Q: What does r2SCAN give for CoLa2Si3 in Fmmm, #69?
A: The formation energy per atom is -0.7 eV atom⁻¹.

Q: What does r2SCAN give for LaNi2PtB in Imma?
A: The formation energy per atom is -0.7 eV atom⁻¹.

Task: estimate the r2SCAN result for CuBaP in P63/mmc, #194.
Answer: formation energy per atom -0.9 eV atom⁻¹

Q: What does r2SCAN+U give for Mn3O5F in P2/m, #10?
A: The formation energy per atom is -2.0 eV atom⁻¹.

Q: What does r2SCAN give for Cu2Pd9W in P4/mmm, #123?
A: The formation energy per atom is -0.1 eV atom⁻¹.

Q: What does r2SCAN give for AgZr2Sc6 in P-62m, #189?
A: The formation energy per atom is 0.0 eV atom⁻¹.

Q: What does r2SCAN give for PaFr2F6 in P-3m1, #164?
A: The formation energy per atom is -3.7 eV atom⁻¹.

Q: What does r2SCAN give for TaAlBaO5 in C2/c, #15?
A: The formation energy per atom is -3.3 eV atom⁻¹.

Q: What does r2SCAN give for BeMnRbAs2 in I-4m2, #119?
A: The formation energy per atom is -0.5 eV atom⁻¹.

Q: What does r2SCAN give for PtRh2Sc5 in I4/mcm, #140?
A: The formation energy per atom is -0.9 eV atom⁻¹.

Task: estimate the r2SCAN+rVV10 result for Na2O2·8H2O in C2/c, #15.
Answer: formation energy per atom -1.1 eV atom⁻¹

Q: What does r2SCAN give for Au3La5 in C2/m, #12?
A: The formation energy per atom is -0.6 eV atom⁻¹.

Q: What does r2SCAN give for Co6W7 in R-3m, #166?
A: The formation energy per atom is 0.1 eV atom⁻¹.

Q: What does r2SCAN+rVV10 give for Rb2AgBaCl5 in Cmc21?
A: The formation energy per atom is -2.1 eV atom⁻¹.

Q: What does r2SCAN+U give for PuNaKCl6 in P-31c, #163?
A: The formation energy per atom is -2.1 eV atom⁻¹.

Q: What does r2SCAN+rVV10 give for NH4PbI3 in Pnma, #62?
A: The formation energy per atom is -0.6 eV atom⁻¹.

Task: estimate the r2SCAN result for Ni9Nb2Y in R-3m, #166.
Answer: formation energy per atom -0.2 eV atom⁻¹

Q: What does r2SCAN give for MnNa5S4 in Pmmn, #59?
A: The formation energy per atom is -1.2 eV atom⁻¹.

Task: estimate the r2SCAN result for Pt4Sr3Si2 in C2/m, #12.
Answer: formation energy per atom -1.0 eV atom⁻¹

Task: estimate the r2SCAN result for RhNiFe14 in Cmmm, #65.
Answer: formation energy per atom -0.1 eV atom⁻¹

Q: What does r2SCAN+rVV10 give for Sr4N2AtBr in R-3m, #166?
A: The formation energy per atom is -1.4 eV atom⁻¹.

Q: What does r2SCAN give for AuPd2IrBa6 in R3, #146?
A: The formation energy per atom is -0.4 eV atom⁻¹.

Q: What does r2SCAN give for Cu6RhMg12 in Im-3, #204?
A: The formation energy per atom is -0.1 eV atom⁻¹.

Q: What does r2SCAN give for KPuO5P in C2/c, #15?
A: The formation energy per atom is -2.9 eV atom⁻¹.

Task: estimate the r2SCAN+U result for Tl3WF7 in R3m.
Answer: formation energy per atom -2.3 eV atom⁻¹

Q: What does r2SCAN+U+rVV10 give for FeI3Cl4 in Imm2, #44?
A: The formation energy per atom is -0.5 eV atom⁻¹.

Task: estimate the r2SCAN+rVV10 result for NpI2F in R3m, #160.
Answer: formation energy per atom -2.4 eV atom⁻¹

Task: estimate the r2SCAN result for tetragonal chalcocite (cuprous sulfide).
Answer: formation energy per atom -0.2 eV atom⁻¹
As measured, Cu2S (chalcocite, P21/c) has a formation enthalpy of -79.5 kJ/mol (298.15 K).

Q: What does r2SCAN give for Ga3Ta in Imm2, #44?
A: The formation energy per atom is -0.1 eV atom⁻¹.

Task: estimate the r2SCAN+rVV10 result for U3AgK2Se8 in Cm, #8.
Answer: formation energy per atom -1.3 eV atom⁻¹

Q: What does r2SCAN+U give for rhombohedral cobalt hexafluorozirconate?
A: The formation energy per atom is -3.4 eV atom⁻¹.

Q: What does r2SCAN give for Ag3RhP2O8 in C2/m, #12?
A: The formation energy per atom is -1.4 eV atom⁻¹.